Simulation summary

- potassium tetrathiomolybdate (K2MoS4) in Pnma: r2SCAN+rVV10 per-atom electron population of the occupied K(3p) states 6.0, barycentre of the filled part of the K 3p band referenced to the valence band edge Ev -12.89 eV, per-atom electron population of the occupied Mo(4d) states 4.9, per-atom electron population of the occupied S(3p) states 4.6, barycentre of the filled part of the S 3p band referenced to the valence band edge Ev -1.88 eV
- Y8PtP3Te4 in R-3m: r2SCAN+rVV10 per-atom electron population of the occupied Y(4d) states 2.1, per-atom electron population of the occupied Pt(5d) states 9.0, occupied Pt 5d band centre relative to EF -3.70 eV, per-atom electron population of the occupied P(3p) states 4.0, occupied P 3p band centre relative to EF -3.18 eV, per-atom electron population of the occupied Te(5s) states 1.6
- Na3La3PaS8 in R-3m: r2SCAN+rVV10 per-atom electron population of the occupied S(3p) states 4.7, barycentre of the filled part of the S 3p band referenced to the valence band edge Ev -3.47 eV
- C17H19ClN2S in Pc: r2SCAN+rVV10 per-atom electron population of the occupied S(3p) states 3.9, barycentre of the filled part of the S 3p band referenced to the valence band edge Ev -2.60 eV, per-atom electron population of the occupied Cl(3p) states 5.7, barycentre of the filled part of the Cl 3p band referenced to the valence band edge Ev -0.67 eV